Task: estimate the r2SCAN+rVV10 result for cubic perovskite CsSnBr<sub>3</sub>.
Answer: average volume of cesium atoms by Bader partitioning 43.7 Å³, average volume of tin atoms by Bader partitioning 21.8 Å³ and average volume of bromine atoms by Bader partitioning 41.8 Å³